Calculations on the aqueous cleavage of the Si-O bond of Si(CH3)2-O in the ring Si(CH3)2O(SiH2O) (a cluster model of a low-k organosilicate) by F⁻ (3 further explicit waters, etchant at 1 mol/L, associative path) with r2SCAN-D4/SMD//B3LYP-D4 (remark: this method missed its lab check) yield a Gibbs energy barrier at 25 °C (largest rise from the reactants or any minimum reached first) of 32.9 kJ/mol and a log10 of the Eyring rate per bond in s⁻¹ (25 °C, 1 mol/L of etchant) of 7.0. With ωB97M-V/C-PCM//B3LYP-D4, we obtain for the aqueous cleavage of the Si-Ge bond of SiH2(GeH3)-GeH3 (a cluster model of SiGe) by HF (1 further explicit water, etchant at 1 mol/L, associative path) (remark: this method missed its lab check; ωB97M-V's barriers for Ge and SiGe are far above those from measured etch rates) a Gibbs energy barrier at 25 °C (largest rise from the reactants or any minimum reached first) of 161.7 kJ/mol and a log10 of the Eyring rate per bond in s⁻¹ (25 °C, 1 mol/L of etchant) of -15.5. With ωB97M-V/C-PCM//B3LYP-D4, we obtain for the breaking of the Si-N bond in a cluster model of SiCN, SiF₃-NHCH₃, on reaction with HF in the aqueous phase (3 further explicit waters, etchant at 1 mol/L, an alternative to the lowest path found, associative path) (remark: this method missed its lab check; rough, as a constrained structure stands in for a saddle; ωB97M-V's Si-N barriers are far below those from measured etch rates) a Gibbs energy barrier at 25 °C (largest rise from the reactants or any minimum reached first) of 81.8 kJ/mol. With PBE0-D3(BJ)/SMD//B3LYP-D4, we obtain for the aqueous cleavage of the Si-N bond of Si(CH2SiH3)(OH)2-NHSiH3 (a cluster model of SiCN) by OH⁻ with N(CH3)4⁺ (3 further explicit waters, etchant at 1 mol/L, its parts already together, associative path) (remark: this method missed its lab check; ωB97M-V's Si-N barriers are far below those from measured etch rates) a Gibbs energy barrier at 25 °C (largest rise from the reactants or any minimum reached first) of 71.2 kJ/mol and a log10 of the Eyring rate per bond in s⁻¹ (25 °C, 1 mol/L of preassociated etchant) of 0.3. With r2SCAN-D4/SMD//B3LYP-D4, we obtain for the aqueous oxidation of the Si-Sb bond of Si(OH)3-SbH2 (a cluster model of antimony-doped silicon) by H2O2 (3 further explicit waters, etchant at 1 mol/L, an alternative to the lowest path found, multistep oxidation) (remark: this method missed its lab check; rough, as a constrained structure stands in for a saddle) a Gibbs energy barrier at 25 °C (largest rise from the reactants or any minimum reached first) of 59.3 kJ/mol. With ωB97M-V/SMD//B3LYP-D4, we obtain for the aqueous cleavage of the Si-O bond of Si(OH)3-OB(OH)3⁻ (a cluster model of borosilicate glass) by HO2⁻ (keeping its O-O bond) (3 further explicit waters, etchant at 1 mol/L, associative path) (remark: this method missed its lab check; continuum solvation is poor at so high a charge) a Gibbs energy barrier at 25 °C (largest rise from the reactants or any minimum reached first) of 63.2 kJ/mol, a log10 of the Eyring rate per bond in s⁻¹ (25 °C, 1 mol/L of etchant) of 1.7 and a log10 of the second-order Eyring rate constant per bond in L mol⁻¹ s⁻¹ (25 °C, dilute limit) of 1.7. With LC-ωPBE-D3(BJ)/SMD//B3LYP-D4, we obtain for the aqueous cleavage of the Ge-O bond of GeH(SiH3)2-OH (a cluster model of SiGe) by acid hydrolysis with H3O⁺ (3 further explicit waters, etchant at 1 mol/L, associative path) (remark: this method missed its lab check) a Gibbs energy barrier at 25 °C (largest rise from the reactants or any minimum reached first) of 26.6 kJ/mol and a log10 of the Eyring rate per bond in s⁻¹ (25 °C, 1 mol/L of etchant) of 8.1. With PBE0-D3(BJ)/SMD//B3LYP-D4, we obtain for Sn-O bond cleavage of the Sn(CH₃)₂(OH)-OSn(OH)₂CH₃ cluster for a tin-oxo resist, by HF₂⁻ anion in aqueous solution (3 further explicit waters, etchant at 1 mol/L, a path on which the metal first binds the new group) (remark: this method missed its lab check; the metal has fewer neighbors than in many solids, so may react far more easily than its film; the metal may hold too few waters; ωB97M-V's barriers on metals are below measured ones; forms with a further bridge, which can be much lower, were left out) a Gibbs energy barrier at 25 °C (largest rise from the reactants or any minimum reached first) of 38.0 kJ/mol and a log10 of the Eyring rate per bond in s⁻¹ (25 °C, 1 mol/L of etchant) of 6.1.